Simulation summary

* ordered Sr₀.₂₅Ca₀.₇₅S in Cmmm, #65: BEEF-vdW lowest ω_opt(Γ) (< 0 if imaginary) 104.8 cm^-1
* BFTe in Amm2, #38: rVV10 lowest ω_opt(Γ) (< 0 if imaginary) 57.83 cm^-1
* LiBiS2 in R-3m, +0.75% biaxial strain in the (0001) plane: PBEsol lowest ω_opt(Γ) (< 0 if imaginary) 86.91 cm^-1
* CoPd₇ in Fm-3m, #225: HSE06 lowest ω_opt(Γ) (< 0 if imaginary) 86.29 cm^-1